The vacancy-zirconium pair (Vac_O–Zr_Hf) in monoclinic HfO2 (q = -1, S = 1/2, 4-fold coordinated O site with a mean Hf–O distance of 2.20 Å, approximate C1 symmetry) was studied in PBEsol on HSE06 geometries, where its total spin-up minus spin-down population of the Hf atoms equals 0.37 electrons, its total spin-up minus spin-down population of the O atoms equals 0.29 electrons and its total spin-up minus spin-down population of the Zr atoms equals 0.34 electrons.